formula, symmetry, functional, result
LaAsSe, Cmce, r2SCAN+rVV10, imaginary part of the dielectric constant due to interband transitions at 0.5 eV 22; imaginary part of the dielectric constant due to interband transitions at 0.75 eV 18; imaginary part of the dielectric constant due to interband transitions at 1 eV 15; imaginary part of the dielectric constant due to interband transitions at 1.25 eV 12; imaginary part of the dielectric constant due to interband transitions at 1.5 eV 6.5; imaginary part of the dielectric constant due to interband transitions at 2 eV 5.6
Ca3Ni2Ga9, Immm, r²SCAN, N_3d(EF) of Ca in states/(eV·Ca atom) 0.30; N_3d(EF) of Ni in states/(eV·Ni atom) 0.57; N_4s(EF) of Ga in states/(eV·Ga atom) 0.029; N_4p(EF) of Ga in states/(eV·Ga atom) 0.26